Simulation summary

Calculations on SiHI2 on CO-precovered (5.7 nm⁻²) Ni-terminated δ-Ni2Si(100), b<a<c (A = 1.05 nm²) with rev-vdW-DF2 (remark: the layer rearranges into a higher form than its reference, and a lower one may exist) yield a shortest bond from adsorbate I to surface Ni of 2.57 Å, a shortest bond from adsorbate Si to surface Ni of 2.29 Å, a shortest bond from adsorbate Si to surface Si of 2.93 Å, a longest I-Si bond length within the adsorbate of 2.67 Å and a Si-H bond length within the adsorbate of 1.49 Å.